zincblende zinc oxide, (110) surface, d<sub>slab</sub> = 8.2 Å by PBE → ionization potential (IP) 5.97 eV; vs experimental value: ZnO (P63mc): ionisation energy = 7.82 eV (photothreshold)
ordered Sn<sub>0.5</sub>Ge<sub>0.5</sub>S<sub>0.25</sub>Se<sub>0.75</sub> (Pm, #6), 2D form, 1-layer by HSE06@PBE (remark: doubtful) → ionization potential (IP) 4.94 eV
WMo3O12 (Pm), P substituting for O (site 4 of 12), 2.08% P by rVV10 → a-axis length 3.911 Å, unit-cell parameter b 3.728 Å, c-axis lattice parameter 14.70 Å, average distance from the dopant site to its nearest neighbor 2.224 Å, relative change in mean atomic volume 3.850 %
SbNbTe<sub>4</sub> (Pmn2<sub>1</sub>, #31), 2D form, 1-layer by LDA (remark: doubtful) → work function 4.65 eV
Cu4SnP10 (R3m), Ge substituting for P (site 1 of 4), 1 in 20 by PBEsol → substitution energy 1.05 eV
ordered Hf<sub>0.25</sub>Zr<sub>0.5</sub>Ti<sub>0.25</sub>Se<sub>2</sub> (P2/m, #10), 2D form, 2-layer stack by rev-vdW-DF2 → theoretical band-gap energy 0.00 eV
ordered Hf<sub>0.5</sub>Zr<sub>0.5</sub>O<sub>2</sub> (Pmmn, #59), (100) surface, d<sub>slab</sub> = 3.6 Å by r2SCAN (remark: doubtful: it includes the strain energy of another functional's geometry) → surface formation energy 1.09 J/m2
ordered Sc<sub>0.5</sub>Al<sub>0.5</sub>N (P-4m2, #115) by WC → V/N 12.4 Å^3/atom